{"formula": "3C-SiC", "case": "substitutional Ag on the Si site (Ag_{Si}), 3C polytype, charge +1, spin 1, about C3v symmetry, nucleus: Si with 4 C at 1.87 to 1.89 Å, 3.76 Å from the atom with the most spin, mean of 3 alike", "xc": "DFT-HSE06", "local spin population from Voronoi analysis [electrons]": 0.003, "spin-up minus spin-down s occupation in the atom's PAW sphere [electrons]": 0.001, "site-projected net spin of p character (PAW sphere) [electrons]": 0.002, "d-projected spin magnetization within the atom's PAW sphere [electrons]": -0.001}
{"formula": "hydroxyl-covered monoclinic HfO2(001) with a bridging OH density of 7.6 × 10¹⁴ cm⁻²", "case": "C atom (in C9H21O3Ti; bonded to 3 H and C; one of 6 alike) of the adsorbed product of the step O-H* + Ti(OiPr)4 → O-Ti(OiPr)3* + iPrOH, at a coverage of 0.95/nm²", "xc": "r2SCAN ΔSCF on r2SCAN+rVV10 geometries", "remark": "its lab check passed, but had no case like this; the product may have lower forms", "C 1s BE (vs. E_vac of the adsorbate-free surface, one-point calibration to experiment) [eV]": 289.80}
{"formula": "α-As2Te3", "case": "substitutional vanadium on the As site, Wyckoff position 4i, 6-fold coordinated by Te at 2.87 Å on average, Δμi = 0 for all elements (elemental references)", "xc": "rev-vdW-DF2 with HSE06 band edges", "remark": "not checked against measurements", "defect formation energy at mid-gap [eV]": -0.56, "defect charge state q (EF at midgap) [e]": 0.00}
{"formula": "hydroxylated anatase TiO2(001) surface (4.7 terminal OH/nm²)", "case": "adsorbed product of the step O-Ti(OtBu)3* + H2O → O-Ti(OH)(OtBu)2* + tBuOH (earlier: Ti(OtBu)4 binds at O-H and loses OtBu as tBuOH), at a coverage of 0.78/nm²", "xc": "r2SCAN on r2SCAN+rVV10 geometries", "remark": "the real surface's full reconstruction is left out; the product may have lower forms", "vacuum-level shift upon adsorption (vs. the adsorbate-free surface) [eV]": -0.87}
{"formula": "wurtzite AlN", "sg": "P63mc", "case": "Be on Al's site next to Zn on Al's site, in its lowest form at each charge", "xc": "DD-r2SCAN", "remark": "not checked against measurements", "relaxation volume ΔV_rel of the -1 charge state, Fermi energy at the valence band edge [Å^3]": 0.2, "ΔV_rel (q = -1, EF = EC) [Å^3]": -6.8, "change in formation energy per unit tensile biaxial strain in the (001) plane for charge state -1 with the Fermi level at the valence band maximum [meV/%]": -140, "dE_f/dε for uniaxial stress ∥ [100] (ε > 0 in tension, q = -1, EF = E_VBM, min. over orientations) [meV/%]": -51, "formation energy change per unit tensile strain under [100] uniaxial stress, highest value over orientations, q = -1, EF at the valence band maximum [meV/%]": -47}
{"formula": "gold interstitial in amorphous Al2O3", "case": "total cell charge 0, mean over cells of the lowest-energy site", "xc": "DFT-r2SCAN", "remark": "not checked against measurements; a learned potential made the glass", "dissolution energy relative to bulk Au [eV]": 2.89, "incorporation energy relative to an isolated Au atom [eV]": -0.54}
{"formula": "tungsten interstitial in amorphous LaAlO3", "case": "total charge 0, sample mean over the set of cells", "xc": "r2SCAN+rVV10 on r2SCAN geometries", "remark": "not checked against measurements; a learned potential made the glass", "diffusion barrier for 10 Å of travel starting at the global-minimum site [eV]": 2.81}
{"formula": "NbN", "sg": "P-6m2", "case": "vacancy-mediated Ge diffusion, N-substitutional, in a pair with V_N, rich limits at Δμi = 0 or zero vacancy formation energy, whichever is reached first, without other compounds", "xc": "DFT-r2SCAN", "remark": "this method missed its lab check; a structure wasn't relaxed in its final electronic state; diffusion in real samples may be far faster", "Q with thermal equilibrium vacancies (Nb-rich limit) [eV]": 5.62, "Q with thermal equilibrium vacancies (N-rich limit) [eV]": 8.28}
{"formula": "cubic Y2O3", "sg": "Ia-3", "case": "substitutional Fe on the Y site (Fe_{Y}), at the 8a Wyckoff position with 6 O nearest neighbours, average distance 2.28 Å", "xc": "r2SCAN with HSE06 band edges", "remark": "this method missed its lab check", "highest stable charge state [e]": 2}
{"formula": "the reaction O3* → O2* + O* on Rh(111) precovered with 9.9 CO per nm²", "case": "1.01 nm² cell", "xc": "harmonic transition-state theory on rev-vdW-DF2", "remark": "this method missed its lab check on clean surfaces' barriers; it may split as it lands", "log₁₀ of the forward rate constant kf (s⁻¹) at 200 °C": 13.0, "log₁₀ of the forward rate constant kf (s⁻¹) at 300 °C": 13.1, "log₁₀ of the forward rate constant kf (s⁻¹) at 400 °C": 13.1}
{"formula": "MgF2(110)", "case": "ligand transfer F* + AlCl3 → Cl* + AlFCl2, which hands Cl to a top Mg atom (originally bonded to 5 F), 1.58 nm² cell", "xc": "r2SCAN+rVV10", "zero-point energy change upon adsorption prior to reaction [eV]": 0.04}
{"formula": "bare InP(110)", "case": "surface P atom (bonded to 3 In, and to Mo of the adsorbate; 0.3 Å below the adsorbate-free surface's top heavy atom) beside intact adsorbed MoF6, coverage 0.68 per nm²", "xc": "r2SCAN on r2SCAN+rVV10 geometries", "Bader atomic charge q(P) in the electronic ground state [e]": -0.73, "final-state Bader charge of P, including the core-hole charge [e]": -0.83}